{"formula": "amorphous InGaZnO4", "case": "Ga atom (with a share of the trapped electrons; neighbours O at 1.86, 1.90 and 1.94 Å; nearest metal Ga at 2.46 Å; 5.19 Å from the defect) at an O vacancy holding one H (charge -1; as H on metal; the missing O was bonded to 2 In and 2 Zn; nearest metals In at 2.0 Å, Zn at 2.0 Å, In at 2.5 Å, Zn at 2.8 Å and Ga at 3.6 Å)", "xc": "r2SCAN", "remark": "not checked against measurements; a learned potential made the glass; it may ionize in a larger cell; metals trap two of the electrons, and in HSE06 such forms are almost never as stable as charge +1; without the cell's charged background, about 0.2 eV higher per unit of positive charge; with the core hole its sign may differ", "initial-state Ga 1s binding-energy shift (relative to its element's mean in the defect-free film) [eV]": -0.28, "initial-state Ga 1s binding-energy shift (relative to the same atom without the defect) [eV]": -0.29}